{"formula": "2H-CuGaO2", "sg": "P63/mmc", "xc": "DFT-LDA", "min. optical phonon freq. at Γ (imag. as negative) [cm-1]": 52.81}